vapor-phase ligand metathesis of HfCl4 with SiH(CH3)3 giving HfHCl3 and SiCl(CH3)3 by ωB97X-D3(BJ) -> ΔS of reaction at 1 bar and 298 K 12.5 J/(mol K), ΔZPVE from reactants to products -3.5 kJ/mol
amorphous In-Ga-Zn-O (In:Ga:Zn = 3:1:2), O atom (bonded to 1 In, 1 Ga and 1 Zn; 3.65 Å from the defect) at interstitial H (charge -1; as a hydroxyl; nearest metals Zn at 2.3 Å, Ga at 2.4 Å, Zn at 2.7 Å, In at 2.8 Å and Ga at 2.8 Å) by DFT-r2SCAN (remark: such values missed their lab check; a learned potential made the glass; it may ionize in a larger cell; metals trap two of the electrons, and in HSE06 such forms are almost never as stable as charge +1; includes a lasting rearrangement of the glass; the sign means little, as η is near 1) -> C_Q(¹⁷O) -3.48 MHz, quadrupolar asymmetry parameter η_Q 0.96
an 8-layer stack of WSe2 in AbA BcB CaC AbA BcB CaC AbA BcB stacking, sites lettered from the bottom, anions in capitals by HSE06-D3(BJ) on r²SCAN+rVV10 geometries (remark: not checked against measurements) -> electrostatic potential offset between vacuum plateaus (top minus bottom) -320.7 mV, out-of-plane dipole moment per unit area P_2D (positive upward) -2.840 pC/m
2×1-reconstructed silicon (100) surface with each dimer capped by one OH and one H, every OH at the same end along the row, reaction O-H* + InMe3 → O-InMe2* + CH4 (first ligand exchange), 1.18 nm² cell by transition-state theory on HSE06-D3(BJ)//r²SCAN+rVV10 (remark: r2SCAN+rVV10 missed its lab check on barriers) -> log10 of the rate constant (s⁻¹) for reaction from the adsorbed state at 300 °C 8.9, log10 of the rate constant (s⁻¹) for reaction from the adsorbed state at 400 °C 9.7
(-111) face of β-ZrF4, reaction ZrCl* + 3 F* → Zr vacancy + ZrF3Cl(g) at a top Zr atom (originally bonded to 6 F), 1.80 nm² cell by HSE06-D3(BJ)//r²SCAN+rVV10 (remark: not checked against measurements) -> desorption energy of the volatile etch product 2.37 eV
aqueous [Sn(OH)3(H2O)3]⁺, octahedral, singlet by B3LYP-D4/C-PCM with 12 explicit outer waters (remark: a structure keeps a stray imaginary mode) -> average Sn–O(hydroxide) bond length 2.034 Å, mean Sn–O(H2O) bond length 2.163 Å, average number of hydrogen bonds donated to outer-sphere water molecules 8.7, average hydrogen-bond number ⟨N_HB⟩ (donor: outer waters, acceptor: solute) 5
gas-phase dissociative electron attachment e⁻ + MoCl5(NHMe2) → MoCl5⁻ + HNMe2 by PBE0-D3(BJ)//ωB97X-D3(BJ) (remark: not checked against measurements) -> 0 K thermochemical threshold energy -2.95 eV
baddeleyite (ZrO2), point defect H_O, on the 4e site with 3 Zr + 1 O neighbours at a mean 2.21 Å by DD-RSH-CAM -> shortest H–Zr separation, defect charge +1 2.13 Å, H dopant offset from the lattice site at q = +1 0.06 Å, shortest H–Zr separation, defect charge 0 2.12 Å, H dopant offset from the lattice site at q = 0 0.07 Å, shortest H–Zr separation, defect charge -1 2.06 Å, H dopant offset from the lattice site at q = -1 0.32 Å
alpha-quartz SiO2 (P3221, no. 154), point defect Br_O, net spin 1 μB at charge 0 and 0 μB at charge -1 by DFT-HSE06 (remark: such values missed their lab check) -> spectral width of the emission at T = 0 K (h⁺ capture, initial q = -1) 0.66 eV
Ge(100)-p(2×2) + 4.7 HCl/nm², adsorbed on the bare buckled-dimer surface, 1.28 nm² cell by r²SCAN+rVV10 (remark: a rebuilt layer, which a real surface needn't reach; this method missed its lab check on level shifts) -> modification-induced vacuum level shift, measured against the potential deep inside the slab 0.99 eV
gas-phase dissociative electron attachment e⁻ + BMe2(OH) → BMe(OH)⁻ + CH3 by B2GP-PLYP-D3(BJ)//ωB97X-D3(BJ) (remark: not checked against measurements) -> 0 K thermochemical threshold energy 4.25 eV
3C-SiC, point defect Au_i, charge +1, no free-carrier scattering, 1e20 defects/cm³ by r²SCAN + T-matrix and Boltzmann transport (remark: this method missed its lab check on dopants that give free carriers; the defect's scattering is probably a little low) -> lattice thermal conductivity (LTC) at T = 200 K 151 W m⁻¹ K⁻¹, lattice thermal conductivity (LTC) at T = 400 K 113 W m⁻¹ K⁻¹, lattice thermal conductivity (LTC) at T = 600 K 90.0 W m⁻¹ K⁻¹
one Cu atom on free-standing monolayer 1H-MoS2 with O in place of both S atoms of one column by r²SCAN+rVV10 (remark: this method missed its lab check) -> saddle-point energy for permeation relative to the free atom 2.23 eV, energy change on moving one Cu atom from the bulk to the transition state for crossing the sheet 6.37 eV, energy at the top of the pass-through path measured from the adatom state on the pristine monolayer 4.01 eV
the aqueous cleavage of the Si-O bond of Si(OH)2-O in the ring Si(OH)2O(Si(OH)2O)2 (a cluster model of strained SiO2) by HF, 3 further explicit waters, etchant at 1 mol/L, associative path by ωB97M-V/C-PCM//B3LYP-D4 (remark: this method missed its lab check) -> ΔG‡(25 °C, largest rise from reactants or any earlier minimum) 55.6 kJ/mol, log10 of the reaction rate per bond in 1/s from the Eyring equation at 25 °C with 1 M etchant 3.1
wurtzite Al0.67Sc0.33N(0001) capacitor with short-circuited Al(111) electrodes, 8 cation planes thick, ordered alloy with zigzag chains of the rarer cation, fcc Al strained to fit the film, abrupt single-domain model, with 1/3 N removed and 1/3 O added for each outermost cation at its top interface, polarized away from the top interface by PBEsol with a finer k-mesh on r²SCAN+rVV10 geometries (remark: not checked against measurements; an electrode reconstructed in the reference capacitor; includes any change in the interface's reconstruction) -> energy change from the stoichiometric interface (relative to N2 and O2 at 0 K, uncorrected) -2.85 eV per N replaced
F on O's site in amorphous In-Ga-Zn oxide (In:Ga:Zn = 10:1:1), at an O site originally bonded to In at 2.15 Å, In at 2.15 Å, In at 2.21 Å, In at 2.21 Å by DFT-HSE06 (remark: a learned potential made the glass; not checked against measurements; one site in one model) -> trap depth E_c − E_t (−1/+1) -1.92 eV
CH3N(CH3)CH2C(CH2)O adsorbed on Ni-terminated δ-Ni2Si(100) (axes b < a < c) by optB88-vdW//rev-vdW-DF2 (remark: the same calculation in rev-vdW-DF2 missed its lab check) -> energy of formation from CH4(g), H2O(g), NH3(g) and H2(g) 3.43 eV
amorphous In-Ga-Zn-O (In:Ga:Zn = 4:1:1), In atom (bonded to 5 O at 2.09 to 2.21 Å), defect-free, quenched sample 1 by r²SCAN with semicore states (remark: such values missed their lab check, which had only other elements; a learned potential made the glass) -> ¹¹⁵In quadrupolar coupling constant C_Q 136 MHz
clean (10-10) facet of wurtzite-structure ZnO, reaction Zn(dmae)* + Hdmae(g) → Zn(dmae)2* + H* (on O) (dmae = 2-dimethylaminoethoxide) at a top Zn atom (originally bonded to 3 O), 1.34 nm² cell by r²SCAN+rVV10 (remark: not checked against measurements; crowded by its periodic images) -> reaction energy of the ligand's uptake -2.54 eV
amorphous In-Ga-Zn-O (In:Ga:Zn = 2:3:1), Ga atom (neighbours O at 1.82, 1.83 and 1.88 Å; H at 1.54 Å; nearest metal Ga at 2.95 Å; 1.54 Å from the defect) at an O vacancy holding one H (charge -1; as H on metal; the missing O was bonded to 1 In and 2 Ga; nearest metals Ga at 1.8 Å, Ga at 1.8 Å, In at 2.1 Å, Ga at 3.6 Å and Ga at 3.6 Å) by HSE06 on r²SCAN geometries (remark: such values missed their lab check; a learned potential made the glass; it may ionize in a larger cell; metals trap two of the electrons, and in HSE06 such forms are almost never as stable as charge +1) -> NQCC C_Q for Ga-71 -15.9 MHz, quadrupolar asymmetry parameter η_Q 0.76
gas-phase dissociative ionization e⁻ + GaMe(SiMe3) → Ga(SiMe3) + CH3⁺ + 2 e⁻ by ωB97M-V//ωB97X-D3(BJ) (remark: not checked against measurements) -> 0 K thermochemical threshold energy 11.53 eV
molecule of O2 occupying an interstice of the amorphous InGaZnO4 network, mean over sites beside voids by DD-PBE0 (remark: a learned potential made the glass; not checked against measurements, and a related check on crystals missed) -> effective two-electron correlation energy (U_eff) 0.38 eV
Si4O5N2/Si(001) stack, interstitial H (charge +1; 1.0 Å into the Si from the interface; nearest its centre are H at 0.0 Å, Si at 1.6 Å and Si at 1.7 Å) in a stack by PBEsol on HSE06 geometries (remark: atoms' shifts narrowly missed their lab check; one small model of the interface) -> defect-induced initial-state Si 2p CLS of a single atom at 1.6 Å from the centre of the defect 0.99 eV, defect-induced initial-state Si 2p CLS of a single atom at 1.7 Å from the centre of the defect 0.93 eV, defect-induced initial-state O 1s CLS of a single atom at 2.5 Å from the centre of the defect 0.72 eV, defect-induced initial-state O 1s CLS of a single atom at 2.6 Å from the centre of the defect 0.76 eV, defect-induced ΔE_B(Si 2p) (initial state, one atom 3.1 Å from the defect center, lower of 2 distinct values there) 0.42 eV, defect-induced initial-state Si 2p binding-energy shift for one atom 3.1 Å from the defect center (higher-valued of 2 site types at that distance) 0.69 eV
the aqueous cleavage of the Si-C bond of Si(OH)F2-CH3 (a cluster model of a low-k organosilicate) by F⁻, 3 further explicit waters, etchant at 1 mol/L, associative path by ωB97M-V/C-PCM//B3LYP-D4 (remark: this method missed its lab check) -> ΔG‡(25 °C, largest rise from reactants or any earlier minimum) 143.3 kJ/mol, log10 of the reaction rate per bond in 1/s from the Eyring equation at 25 °C with 1 M etchant -12.3
gaseous AsCl2(NCO)⁻, doublet, anion of: dichloro(isocyanato)arsine by ωB97X-D3(BJ) -> zero point energy (ZPE) 0.405 eV, lowest harmonic wavenumber ν̃_min 43 cm⁻¹, maximum harmonic vibrational wavenumber 2315 cm⁻¹
SiCl4 adsorbed on an amorphous Si3N4 surface carrying 4.3 NH2 and 4.3 NH groups per nm², coverage 0.86 per nm², intact by RPA+rSE@PBEsol//r²SCAN+rVV10 (remark: not checked against measurements; one small patch, and a learned potential made the glass; the surface is metastable, as it has a lower form; a bond of the surface opens) -> energy of adsorption, negative when adsorption is favorable -0.89 eV
gas-phase reaction WO2Cl2 + HF → WO2FCl + HCl by transition-state theory on PBE0-D3(BJ) (remark: not checked against measurements; the barrier from the reactants' complex may be much higher) -> log10 of the rate per molecule in s⁻¹ at a co-reactant partial pressure of 100 Pa and 200 °C -1.9, log10 of the rate per molecule in s⁻¹ at a co-reactant partial pressure of 100 Pa and 300 °C -1.1, log10 of the rate per molecule in s⁻¹ at a co-reactant partial pressure of 100 Pa and 400 °C -0.5
reaction Mo(CH2CHCH2)Cp(CO)2* + H* → Mo(CH2CHCH2)(CO)2* + CpH* on Mo(321) by r²SCAN+rVV10//rev-vdW-DF2 (remark: this method puts whole depositions too far uphill) -> reaction energy with each species adsorbed separately -0.51 eV
amorphous In-Ga-Zn-O (In:Ga:Zn = 1:1:2), O atom (bonded to 1 Ga and 2 Zn; 3.88 Å from the defect) at an O vacancy (charge +2; the missing O was bonded to 2 In and 2 Zn; nearest metals Zn at 2.0 Å, In at 2.4 Å, In at 2.4 Å, Zn at 3.0 Å and Ga at 3.4 Å) by LAK on r²SCAN geometries (remark: such values missed their lab check; a learned potential made the glass; includes a lasting rearrangement of the glass) -> C_Q(¹⁷O) 4.52 MHz
SiH2 on a (2×2)-O overlayer at fcc hollows on Ir(111), θ_O = 1/4 ML, coverage 0.98 per nm², intact by r²SCAN+rVV10 (remark: at best metastable, as a reacted form is lower in r2SCAN+rVV10; a bond of the surface opens) -> E_def(surface) 1.31 eV, deformation energy of the adsorbate 0.24 eV, E_int between the deformed adsorbate and surface -6.23 eV, ΔE_c,nl on adsorption (nonlocal dispersion term) -0.25 eV, ΔZPE of adsorption 0.19 eV, top harmonic vibrational wavenumber of the adsorbate 2194 cm⁻¹
bare tungsten(110), MoO2Cl2 adsorbed, 1.13 nm² cell by transition-state theory on rev-vdW-DF2//r²SCAN+rVV10 (remark: this method missed its lab check on desorption; the adsorbed molecule has a nearly broken bond) -> Arrhenius activation energy E_a,des for desorption of the intact molecule, T = 250 °C 4.51 eV, lg(k_des/s⁻¹), molecular desorption, T = 150 °C -35.7, lg(k_des/s⁻¹), molecular desorption, T = 250 °C -25.4, lg(k_des/s⁻¹), molecular desorption, T = 350 °C -18.4, lg(k_des/s⁻¹), molecular desorption, T = 450 °C -13.4
the reaction 2 Co(iPr-dad)2(g) + 9 Al(CH3)3(g) + 49/6 H2(g) → Co2Al9(s) + 76/9 CH3CHCH2(g) + 8 HCN(g) + 77/3 CH4(g), iPr-dad: 1,4-diisopropyl-1,4-diazabutadiene by ωB97M(2) with measured sublimation enthalpies and rev-vdW-DF2's formation energy of the solid (remark: the same calculation in ωB97M-V missed its lab check) -> Δ_rH(298 K) -4.81 eV